DFT results

bare ruthenium(0001), reaction RuO4 → RuO3* + O* at a full inhibitor layer of hexafluoroacetylacetone (enol) (bound by Hhfac → C5HO2F6* + ½ H2; 2.5 per nm²), surface cell area 1.57 nm², p = 10 Pa by transition-state theory on optB88-vdW//r2SCAN+rVV10 (remark: not checked against measurements; from a constrained structure, not a true saddle; its electronic state is in doubt; the rate leaves out the wait in a deeper state, so may be far too fast; the top may be a constrained point on the way into the layer; with estimated vibrations) => activation energy of the reaction from the adsorbed state, from the local Arrhenius slope at 250 °C 0.58 eV, common logarithm of the forward reaction rate coefficient (per second, from the adsorbed state) at 250 °C 6.5, log10 of the reaction probability at 250 °C -6.4
otherwise bare amorphous InGaZnO₄ slab carrying 12.0 adsorbed HF per nm², reaction HF(g) → HF(surface, split or whole), 1.16 nm^2 surface supercell by HSE06//r2SCAN+rVV10 (remark: not checked against measurements; a rebuilt layer, which a real surface needn't reach; one patch of a glass that a learned potential made) => average reaction energy from zero to this coverage -1.19 eV, incremental reaction energy, averaged from 7.7 per nm² up to this coverage -0.87 eV
gaseous GeMeI, name: iodo(methyl)germanium by CCSD(T)//ωB97X-D3(BJ) (remark: not checked against measurements; probably a little low, as the bonds to iodine come out too short) => electron affinity (vertical) 1.10 eV, vertical detachment energy (VDE) of the anion 1.38 eV
2H-Se₂W in No. 194, Si interstitial by r2SCAN+rVV10 with HSE06 band edges (remark: a lower state may be missing; a charge may not be stable) => charge-state transition level (0/−1) referenced to the VBM 0.78 eV, charge-state transition level (0/−1) under the CBM 0.72 eV, charge-state transition level (−1/−2) referenced to the VBM 0.87 eV, charge-state transition level (−1/−2) under the CBM 0.63 eV
reaction Ni(CH₃N(CH₃)CH₂CHN(CH₃)CH₃)* → Ni* + CH₃N(CH₃)CH₂CHN(CH₃)CH₃* on Al/Ni-terminated NiAl(110) by harmonic transition-state theory on r2SCAN+rVV10//rev-vdW-DF2 (remark: the same calculation in rev-vdW-DF2 missed its lab check on barriers; the saddle has no imaginary mode on a rigid slab; DFT didn't follow the whole path) => log10 k_f(200 °C) in s⁻¹ -1.7, log10 k_f(300 °C) in s⁻¹ 0.7, log10 k_f(400 °C) in s⁻¹ 2.4, log10(k_rev/s⁻¹) at 300 °C, per site at unit coverages 6.1
one Ta atom on free-standing monolayer 1H-MoSe2 with one Se vacancy in the upper face, where it lands from above by r2SCAN+rVV10 => Ta Bader charge 0.84 e, local magnetic moment on the Ta atom from Hirshfeld partitioning 0.59 μ_B, net magnetic moment (spin) 1 μ_B, shortest Ta-Mo distance 2.56 Å, shortest Ta-Se distance 2.87 Å
SiO₂ on polar-face GaN, Ga atom (bonded to 4 N at 1.90 to 1.93 Å; 1.9 Å from the defect's centre; 1.5 Å into the GaN from the interface at the N face (000-1) of GaN) at an N dangling bond (backed by three Ga) (charge 0; spin moment 1 μB; 1.0 Å into the GaN from the interface at the N face (000-1) of GaN) in a stack by HSE06 ΔSCF (remark: atoms' shifts narrowly missed their lab check; one small model of the interface; the mean of any spin-split line) => Ga 2p XPS chemical shift relative to the average binding energy inside defect-free GaN -0.04 eV
Hf(NEtMe)4 adsorbed on bare Co(0001), non-dissociative adsorption, θ = 0.68 nm⁻² by rev-vdW-DF2 (remark: the same calculation in r2SCAN+rVV10 missed its lab check) => E_slab+ads − E_slab − E_ads,free -2.11 eV
adsorbed HfCl₄ on the Si₀.₅Ge₀.₅(100)-2×1 surface with singly Cl-terminated dimers (one Cl per dimer atom), non-dissociative adsorption, θ = 0.82 nm⁻² by r2SCAN+rVV10 (remark: one random arrangement of the alloy) => deformation energy of the substrate 0.01 eV, energy cost of distorting the adsorbate from its free geometry to its adsorbed geometry 0.02 eV, interaction energy between the deformed adsorbate and the deformed surface -0.39 eV, non-local van der Waals contribution to the adsorption energy -0.26 eV, zero-point energy change upon adsorption (ΔZPE) 0.01 eV, largest harmonic wavenumber of the adsorbed species 396 cm⁻¹
the reaction SiH3N(CH3)2* → N(CH3)2* + SiH3* on Si-terminated PtSi(011) (axes b < a < c) by r2SCAN+rVV10//rev-vdW-DF2 (remark: the same calculation in rev-vdW-DF2 missed its lab check) => activation barrier relative to the adsorbed reactant 0.49 eV, E_TS − E(gas-phase reactant) -1.14 eV
the reaction cyclo[CH2CHCHCHCHCH]* → C6H6* + H* on W(110) by RPBE//rev-vdW-DF2 (remark: not checked against measurements) => reaction energy with each species adsorbed separately -0.86 eV
amorphous 2:1:2 indium-gallium-zinc oxide, O atom (bonded to 2 In and 1 Ga at 1.88 to 2.15 Å), non-defective cell, melt-quench realization 1 by r2SCAN with semicore states (remark: such values missed their lab check; a learned potential made the glass) => ¹⁷O quadrupole coupling C_Q (eQV_zz/h) 4.06 MHz
anatase TiO₂ (001) (bulk I41/amd, free-standing slab, 6 cation layers), 1:1 replacement of oxygen by NH, 3 per side in a 57 Å² (2×2) cell by one-shot HSE06 on r2SCAN+rVV10 orbitals and geometries (remark: not checked against measurements; sensitive to the arrangement of H; the k-mesh can miss a band edge) => ionization energy averaged over both surfaces 6.01 eV
*AlClF → *AlCl + *F on the Al/Ir-terminated IrAl(110) facet by rev-vdW-DF2 (remark: this method puts whole depositions too far uphill) => reaction energy with each species adsorbed separately 0.83 eV
rutile MgF2 in P42/mnm, Fe on Mg's site by DD-RSH-CAM (remark: this method missed its lab check on levels) => 300 K emission peak width (FWHM) for capture of a VBM hole by the 0 charge state 0.91 eV
surface reaction Si(CH₃)₂(OC(CH₃)(CHC(CH₃)(O)))(ads) → Si(CH₃)(OC(CH₃)(CHC(CH₃)(O)))(ads) + CH₃(ads) on Ir(111) by harmonic transition-state theory on rev-vdW-DF2 (remark: this method missed its lab check on barriers) => log10 k_f(200 °C) in s⁻¹ 9.5, log10 k_f(300 °C) in s⁻¹ 10.0, log10 k_f(400 °C) in s⁻¹ 10.3, log10(k_rev/s⁻¹) at 300 °C, per site at unit coverages 5.7
gaseous Ga(OEt)2, name: diethoxogallium by ωB97X-D3(BJ) => center-to-ligand Ga-O separation 1.797 Å, θ_O-Ga-O 112 deg
chlorine substituting for oxygen in amorphous indium gallium oxide with In:Ga = 1:1, at an O position whose bonds measured 1.84 and 1.86 Å to Ga and 2.08 Å to In before the defect was introduced by HISS (remark: a learned potential made the glass; not checked against measurements; one site in one model; includes a lasting rearrangement of the glass) => energy of the oxygen vacancy filling reaction with half a molecule of Cl₂ (defect charge 0 unfilled and +1 filled, Fermi level at the conduction band minimum, negative if favoured) -1.99 eV, energy of the oxygen vacancy filling reaction with half a molecule of Cl₂ (defect charge +2 unfilled and +1 filled, Fermi level at the conduction band minimum, negative if favoured) -1.67 eV
gas-phase DI process e⁻ + AuCl(CO) → 2e⁻ + AuCl⁺ + CO by PBE0-D3(BJ)//ωB97X-D3(BJ) (remark: not checked against measurements) => 0 K thermochemical limit for the reaction 12.73 eV
splitting of a free AlHBr molecule into neutral AlH and Br fragments by ωB97M-V//ωB97X-D3(BJ) (remark: not checked against measurements) => bond dissociation energy D_0 2.77 eV
hydroxylated m-HfO₂(-111), OH_t = 2.3 nm⁻² and OH_br = 2.3 nm⁻² (t = terminal, br = bridging), reaction O-H* + Hf(OtBu)4 → O-Hf(OtBu)3* + tBuOH (first ligand exchange), periodic surface cell, 1.31 nm² by RPBE//r2SCAN+rVV10 (remark: not checked against measurements) => adsorption energy prior to reaction, negative for binding 1.78 eV, energy change on going from the separated reactants to the separated products 0.64 eV, energy change from the separated reactants to the separated products, at the energetically preferred site found 0.71 eV, reaction energy excluding product desorption (separated reactants to adsorbed products) 1.72 eV, ΔE_des of the gaseous product -1.08 eV
amorphous Si3N4 with 4.3 NH2 and 4.3 NH per nm², reaction [C2F3O2]* + Ru(tmm)(CO)3 → [C2F3O2]Ru(tmm)(CO)2* + CO (Ru(tmm)(CO)3 = tricarbonyl(trimethylenemethane)ruthenium) at a full inhibitor layer of CF3COOH (bound by CF3COOH + NH2* → C2O2F3* + NH3; 3.4 per nm²), 1.16 nm² cell by ωB97M-V//r2SCAN+rVV10 (remark: not checked against measurements; its edge-sharing tetrahedra may be unusually reactive; one patch of a glass that a learned potential made; the slab has a lower form) => ΔE_r for forming the adsorbed products from the non-interacting reactants 0.80 eV, ΔE_r for non-interacting reactants going to non-interacting products 0.98 eV
[Ru(H₂O)₆]^3+ + C₈H₄O₄^2- = [Ru(C₈H₅O₄)(OH)(H₂O)₄]^+ + H₂O (aqueous), ligand, in any protonation state: phthalate by ωB97M-V/SMD//B3LYP-D4 with 12 explicit outer waters (remark: this method missed its lab check; the method's mean absolute error on like measurements is 1.8 log units) => binding constant expressed as log10 K at 25 °C 8.4, Δ_rG° at 25 °C -48.0 kJ/mol
wurtzite AlN alloyed with B at 16.7% of the cation sites, (0001) film, +1% epitaxial strain, one Al₄₀B₈N₄₈ SQS supercell, single-domain state by r2SCAN+rVV10 => clamped-ion term e33^(0) -0.42 C/m2, internal-strain part of the piezoelectric stress constant e33 1.93 C/m2, clamped-ion elastic modulus C33 499 GPa
rock salt-type Al₀.₆₇Sc₀.₃₃N:La (8.33% of cations), zero pressure, one Al₂₈Sc₁₆La₄N₄₈ SQS by r2SCAN+rVV10 (remark: the same calculation in HSE06 missed its lab check) => calculated VBM–CBM gap (counting any defect levels) 1.59 eV
interstitial C at the coincidence interface of tetragonal MoSi2(110) with β-Si3N4(0001), area per solute 0.53 nm², supercell with 3:1 surface cells, rotation angle 29.9°, in-plane strains in Si₃N₄ of 3.1% and 2.8% by DFT (r2SCAN) (remark: not checked against measurements; an idealized interface, with no sites tried inside the Si3N4) => lowest segregation energy relative to an interstitial site in bulk MoSi₂ (negative = favored) -4.98 eV
GeAsSe in Pnna, interstitial Na by hybrid DFT (HSE06) (remark: this charge state isn't settled) => d_NN(Na–Se) at q = -1 2.74 Å
amorphous 1:1:4 indium-gallium-zinc oxide, H atom (of a hydroxyl; nearest O at 1.015 and 1.50 Å; its O has Zn at 1.94 Å (which has 4 O), In at 2.06 Å (3 O)) at interstitial H (charge -1; as a hydroxyl; nearest metals Zn at 2.2 Å, Zn at 2.3 Å, In at 2.5 Å, Zn at 2.7 Å and Zn at 2.9 Å) by HSE06 on r2SCAN geometries (remark: such values missed their lab check, which had only other elements; a learned potential made the glass; metals trap two of the electrons, and in HSE06 such forms are almost never as stable as charge +1; includes a lasting rearrangement of the glass) => NQCC C_Q for ²H 0.156 MHz, quadrupolar asymmetry parameter η_Q 0.16
an adatom of Sn on free-standing monolayer 1T-SnS2 by r2SCAN+rVV10 + SOC (remark: depends on the cell's size; such values missed their lab check) => charge-state transition level (+1/0) referenced to the VBM 1.36 eV, charge-state transition level (+1/0) under the CBM 0.59 eV, charge-state transition energy E(+1/0) on the absolute vacuum scale -5.75 eV
AlN(10-10), with one F on each top Al and one H on each top N, surface F atom (bonded to Al, and to Hf of the adsorbate; level with the adsorbate-free surface's top heavy atom; one of 2 alike) beside intact adsorbed HfCl4, surface coverage 1.08 nm⁻² by HSE06 ΔSCF on r2SCAN+rVV10 geometries (remark: its lab check passed, but had no case like this) => F 1s binding energy (referenced to the vacuum level of the adsorbate-free surface, calibrated to one measured line) 692.31 eV
Ir_1 on clean RuAl(110) by rev-vdW-DF2 => nearest Ru neighbor distance at the minimum-energy binding site 2.39 Å, height above the topmost atom of the clean surface at the most stable adsorption site 1.77 Å, q_Bader at the most stable adsorption site -0.79 e, absolute Hirshfeld spin moment of the adatom at its most stable site 0.00 μ_B
(2×1) Si(100) with Cl on every dimer atom, one each, etch step (*Si)2(*SiCl)SiCl → the surface without it + SiCl2(g) (SiCl2 leaving, with its neighbour's Cl), 1.18 nm^2 surface supercell by RPBE//r2SCAN+rVV10 (remark: r2SCAN+rVV10 missed its lab check on barriers; for the first to leave a perfect terrace) => activation energy barrier 4.40 eV, reverse barrier from the adsorbed products -0.01 eV